crystal & space group & system & lab value & theory & remark & calculated E$_{gap}$ [eV] \\
\hline
orthorhombic CuNCO & Cmcm & 8 GPa & - & rev-vdW-DF2 & - & 1.0 \\
hexagonal Nb$_{4}$Ga$_{3}$ & P6/mmm & uniaxial strain ∥ [1-100]: -0.5% & - & AM05 & - & 0.0 \\
ScPd2Cd & Fm-3m & - & - & revTPSS & - & 0.0 \\
rhombohedral LuGaB$_{2}$O$_{6}$ & R-3 & - & - & HSE06 & - & 6.9 \\
monoclinic C$_{3}$H$_{8}$ClNO$_{4}$ & P2$_{1}$/c & - & - & HSE06+D3 & - & 8.2 \\
orthorhombic FePd$_{6}$Ni$_{2}$ & Fmmm & (001) plane strained biaxially by +1.2% & - & PBEsol+DMFT & - & 0.0 \\
rhombohedral Si$_{3}$Ge$_{5}$ & R3m & (0001) plane strained biaxially by +1.5% & - & GW (G0W0@r2SCAN) & - & 0.8 \\
tetragonal MgTiRh$_{4}$Zn$_{2}$ & P4/mmm & applied [100]–[001] shear of +1.2% & - & HSE06 & - & 0.0 \\
tetragonal MnAu$_{4}$CuGa$_{2}$ & P4/mmm & fixed MnRh$_{4}$CuGa$_{2}$ cell & - & SCAN & - & 0.0 \\
tetragonal Hf$_{2}$Ti$_{2}$BiSb & I4mm & - & - & r2SCAN-L & - & 0.0 \\
NaCu3S2 & R-3m & - & - & TASK & - & 0.8 \\
InTe2 & P-3m1 & -1% biaxial strain in the (10-10) plane & - & HSEsol & - & 0.0 \\
trigonal AuAg$_{2}$InSn$_{4}$ & P-3m1 & - & - & SOGGA & - & 0.0 \\
tetragonal Fe$_{2}$CdSi & P4/mmm & - & - & r²SCAN & doubtful: it relaxed to a cell whose proportions differ from the given one's by over 8% & 0.0 \\
orthorhombic NbCu$_{2}$CoAl$_{2}$ & Pmma & uniaxial strain ∥ [010]: -2% & - & HSE06 & - & 0.0 \\
rhombohedral Hf$_{6}$GaN & R-3 & - & - & HSEsol & - & 0.0 \\
monoclinic C$_{4}$H$_{2}$N$_{2}$O$_{4}$ & P2$_{1}$/c & 6 GPa & - & HSE06+D3(BJ) & - & 3.5 \\
monoclinic Gd$_{2}$Zr$_{2}$O$_{7}$ & C2/m & - & - & PBEsol & - & 3.5 \\
monoclinic SnGeSSe & Pm & - & - & LDA & - & 0.5 \\
tetragonal Sr$_{3}$Pb$_{5}$O$_{8}$ & I4mm & - & - & DD-r2SCANH & - & 3.0 \\
monoclinic Ti$_{3}$Nb$_{2}$Mo$_{2}$ & C2/m & - & - & HSE06 & - & 0.0 \\
rhombohedral Mn$_{2}$MoN & R3m & (11-20) plane strained biaxially by +2% & - & HSE06 & - & 0.0 \\
monoclinic Au$_{2}$CuSn$_{4}$ & C2/m & (010) plane strained biaxially by +4.5% & - & r²SCAN & - & 0.0 \\
PbH3BrClF & Pnma & at 1 GPa & - & WC & - & 2.4 \\
1T-HfSe$_{2}$ & - & uniaxial strain ∥ [0001]: +1.5% & unstrained HfSe2 (P-3m1): band gap = 1.13 eV & HSE06+D3 & - & 1.1 \\
rhombohedral MgPb$_{2}$Sn$_{2}$Se$_{5}$ & R3m & fixed MgPb$_{2}$Sn$_{2}$S$_{5}$ cell & - & HSE06 & - & 0.0 \\
InAl3P4 & Amm2 & +1% biaxial strain in the (100) plane & - & HSE06 & - & 2.0 \\
trigonal Mg$_{4}$S$_{2}$SeTe & P3m1 & (0001) plane strained biaxially by -2% & - & GW (G0W0@PBE) & - & 2.6 \\
tetragonal Zn$_{2}$PbSe$_{4}$ & I-4 & fixed Zn$_{2}$SnSe$_{4}$ cell & - & OFR2 & - & 0.2 \\
tetragonal V$_{3}$Rh$_{2}$Pt & P4/mmm & - & - & MS-PBEl & - & 0.0 \\
monoclinic Zr$_{2}$N$_{2}$O & C2/m & - & - & rMGGAC & - & 2.3 \\
RbCdInCl6 & P312 & - & - & DD-r2SCANH & - & 7.0 \\